MS2 gives Mo2Ru3Al in P4/mmm a density of states within about 0.2 eV of the Fermi level of 0.868 states/eV per atom.
vdW-DF-cx gives SrMgZnGa₂ in I4̄m2, no. 119 (+1.5% (110) biaxial strain) a density of states within about 0.2 eV of the Fermi level of 0.440 states/eV per atom, an energy relative to the unstrained cell of 3.195 meV/atom and a mean in-plane stress, positive in tension of 1.482 GPa.
DFT (PBEsol) gives BaWO₃ in Pm3̄m, no. 221 a density of states within about 0.2 eV of the Fermi level of 0.325 states/eV per atom.
r2SCAN meta-GGA predicts that Cu₅As in Cmmm, no. 65 has a density of states within about 0.2 eV of the Fermi level of 0.299 states/eV per atom, a shear modulus (Hill average) of 45.09 GPa, a Young's modulus (Hill average) of 122.5 GPa, a Poisson's ratio (Hill average) of 0.358, a longitudinal speed of sound in a polycrystal of 4.802 km/s and a transverse speed of sound in a polycrystal of 2.258 km/s.
AM05 gives MoNi₆Zn in P4/mmm, no. 123 (remark: doubtful: the average over energy may be far from the value at the Fermi level itself, and can even change the other way) a density of states within about 0.2 eV of the Fermi level of 0.394 states/eV per atom.
DFT (PBEsol) gives YAsTe in P4/nmm (at 1.5 GPa) a density of states within about 0.2 eV of the Fermi level of 0.347 states/eV per atom.
r2SCAN meta-GGA gives NiAgIn in Imma, no. 74 a density of states within about 0.2 eV of the Fermi level of 0.428 states/eV per atom, a Drude plasma energy (mean over directions) of 3.408 eV and a resistivity times mean free path, ρλ (mean over directions) of 21.95 10⁻¹⁶ Ω m².
HSE03 predicts that Ag₈Al in I4/mmm, no. 139 has a density of states within about 0.2 eV of the Fermi level of 0.245 states/eV per atom.